Computed values

diphosphorus trisulfide (P2S3) (space group #14)
functional: mBJ
calculated bandgap: 3.18 eV

Cd2Sn2P3As (space group #5)
functional: LDA
calculated bandgap: 0.00 eV

(11-20)-oriented LaPtAs surface (space group #187), 4.3 Å thick
functional: N12
calculated bandgap: 0.00 eV

AuBi, (110) slab, about 10 Å thick, with palladium in place of the outermost gold
functional: HISS+SOC
calculated bandgap: 0.00 eV

(11-20)-oriented Ga5N2PAs2 surface (space group #160), 5.5 Å thick
functional: HSEsol
remark: doubtful: the cell's symmetry or starting geometry may have kept it from a lower structure
calculated bandgap: 1.21 eV

NaRhSe2 (space group #166)
functional: HSE06
calculated bandgap: 1.63 eV

Hf2TaSe6 (space group #148), ultrathin sheet, number of layers: 3
functional: HSE06+D3(BJ)
calculated bandgap: 0.00 eV

Ru2TaNbC3 (space group #2)
functional: LDA
calculated bandgap: 0.00 eV